Calculated properties

We ran ωB97M-V//ωB97X-D3(BJ) on gaseous La(NH2)(NEtMe)2 (name: amidobis(ethylmethylamido)lanthanum) (remark: not checked against measurements) and found that its vertical ionization energy is 7.17 eV, its adiabatic ionization energy is 6.48 eV, its vertical electron affinity is 0.05 eV, its adiabatic electron affinity is 0.22 eV and its anion vertical detachment energy is 0.36 eV.